the gas-phase dissociative ionization e⁻ + MgCp(SMe) → MgCp + SMe⁺ + 2 e⁻ by PBE0-D3(BJ)//ωB97X-D3(BJ) (remark: not checked against measurements) → thermochemical onset at 0 K 12.25 eV
gas-phase dissociative ionization e⁻ + Al(O)Me → AlMe + O⁺ + 2 e⁻ by B2GP-PLYP-D3(BJ)//ωB97X-D3(BJ) (remark: not checked against measurements) → thermochemical onset at 0 K 18.92 eV
electron-induced ion-pair dissociation of gaseous CoF(CO)₃ into CO⁺ and CoF(CO)₂⁻ by PBE0-D3(BJ)//ωB97X-D3(BJ) (remark: not checked against measurements; a ground state's spin is unsure) → thermochemical onset at 0 K 13.29 eV
gas-phase dissociative ionization e⁻ + MgCl(NMe2) → Mg(NMe2)⁺ + Cl + 2 e⁻ by PBE0-D3(BJ)//ωB97X-D3(BJ) (remark: not checked against measurements; a ground state's spin is unsure) → thermochemical onset at 0 K 11.46 eV
gas-phase dissociative ionization e⁻ + InMeI → InI⁺ + CH3 + 2 e⁻ by B2GP-PLYP-D3(BJ)//ωB97X-D3(BJ) (remark: not checked against measurements) → thermochemical onset at 0 K 9.30 eV
gas-phase dissociative electron attachment e⁻ + Ge(OH)(OiPr) → Ge(OH)⁻ + OiPr by PBE0-D3(BJ)//ωB97X-D3(BJ) (remark: not checked against measurements) → thermochemical onset at 0 K 3.22 eV
dissociative ionization of gaseous ZrCl₄(NH₃) into ZrCl₃(NH₃) + Cl⁺ + 2 e⁻ by electron impact by r2SCAN-D4//ωB97X-D3(BJ) (remark: not checked against measurements) → thermochemical onset at 0 K 17.85 eV
the gas-phase dissociative ionization e⁻ + GaH2(PH3) → GaH(PH3)⁺ + H + 2 e⁻ by PBE0-D3(BJ)//ωB97X-D3(BJ) (remark: not checked against measurements) → thermochemical onset at 0 K 9.15 eV